Computed values

AuGaAlSb₃ (Imm2) | GGA-PBEsol | mass density 6.351 g/cc | average nearest-neighbor distance 2.648 Å | unit-cell edge length a 4.283 Å | b-axis lattice constant 4.289 Å | lattice constant c 18.76 Å | avg. NN distance at the Au site (4 neighbors) 2.657 Å